First-principles data

When a (110)-oriented rocksalt HfN surface (t$_{film}$ = 9.6 Å) is calculated with DFT (PBE), the γ$_{surf}$ is 2.58 J/m^2.
When a (001)-oriented FeB-type SiTi surface (t$_{film}$ = 9.9 Å) is calculated with rev-vdW-DF2 (remark: doubtful: it includes the strain energy of another functional's geometry), the γ$_{surf}$ is 2.69 J/m^2.
We ran WC on a (0001)-oriented intermetallic Pt$_{2}$Rh surface (space group P$\bar{3}$m1, trigonal) (t$_{film}$ = 13.6 Å) (remark: doubtful: it includes the strain energy of another functional's geometry) and found that its γ$_{surf}$ is 1.87 J/m^2.
When the (110) facet of barium platinum hydride Ba$_{2}$PtH$_{6}$ (space group Cmce, orthorhombic) (t$_{film}$ = 8.2 Å) is calculated with DFT (PBEsol), the γ$_{surf}$ is 0.56 J/m^2.
We ran r2SCAN meta-GGA on a (11$\bar{2}$0)-oriented MgSSnTe surface (space group R3m, rhombohedral) (t$_{film}$ = 14.2 Å) (remark: doubtful: it includes the strain energy of another functional's geometry) and found that its γ$_{surf}$ is 0.22 J/m^2.
We ran DFT (PBE) on the (101) surface of Ta2Si (space group I4/mcm) (5.9 Å film) and found that its γ$_{surf}$ is 2.58 J/m^2.
We ran DFT (PBEsol) on the (0001) surface of hcp Sc (space group P63/mmc) (10.2 Å film) and found that its γ$_{surf}$ is 1.39 J/m^2.
When a (110)-oriented α-CuInSe$_{2}$ surface (t$_{film}$ = 8.2 Å) is calculated with PET-MAD-S 1.6 (machine-learned potential), the γ$_{surf}$ is 0.42 J/m^2.